SnGe₂Te₃ (Cm), substitutional Sb on the Sn site, site fraction 1/4; PET-OMAD-S (machine-learned potential); substitution energy 0.5 eV
MgZn2O3 (P3m1), Cu substituting for Zn (site 1 of 2), 1 in 8; r2SCAN; substitution energy 2.6 eV
Li4NaF5 (I4/mmm), Zn substituting for Li (site 1 of 2), 1 in 20; MACE-MPA-0+D3(BJ) (machine-learned potential); substitution energy 2.5 eV
SnSi3 (P-3m1), B substituting for Si (next to 4 Si), 1 in 24; MACE-MPA-0 (machine-learned potential); substitution energy 1.2 eV
WMoS₃Te (P3m1), substitutional Cl on the S site (site 1 of 3), site fraction 1/12; LDA (remark: doubtful: it includes the strain energy of another functional's geometry); substitution energy 1.5 eV
LiMg₂ (P3̄m1), substitutional Ag on the Mg site (next to 12 Mg), site fraction 1/16; PBEsol (remark: doubtful); substitution energy -0.3 eV
NbTi3C4 (R-3m), Cl substituting for C (next to 6 Ti), 1 in 16; SCAN (remark: doubtful: it includes the strain energy of another functional's geometry); substitution energy 0.9 eV
CsBa2PI2 (P-6m2), Te substituting for I, 1 in 8; LDA; substitution energy 1.7 eV
cubic antiperovskite Li₃OCl, substitutional Te on the Cl site, site fraction 1/8; PBE (remark: doubtful: it includes the strain energy of another functional's geometry); substitution energy 3.7 eV
WCuAl₄ (Cmme), substitutional Ni on the Cu site, site fraction 1/6; SevenNet-l3i5 (machine-learned potential); substitution energy -0.8 eV
ScAlN2 (P-3m1), Hf substituting for Sc (site 1 of 2), 1 in 12; PBE; substitution energy 0.0 eV
Ge₅Si₇ (P3m1), substitutional Ga on the Si site (site 6 of 7), site fraction 1/21; SevenNet-l3i5 (machine-learned potential); substitution energy 0.1 eV
ordered Sn₀.₂₅Ge₀.₃₇₅Si₀.₃₇₅ (P3m1), substitutional Ga on the Ge site (site 3 of 3), site fraction 1/12; PET-OMat-S (machine-learned potential); substitution energy 0.2 eV
TiWCS (P6̄m2), substitutional Ta on the W site, site fraction 1/8; PBEsol; substitution energy -1.6 eV
B3 AlP, substitutional S on the P site, site fraction 1/16; PBEsol; substitution energy 0.1 eV
SnZrGe₂Si₂N₈ (Pm), substitutional Sb on the Ge site (site 1 of 2), site fraction 1/6; AM05 (remark: doubtful: it includes the strain energy of another functional's geometry); substitution energy 2.7 eV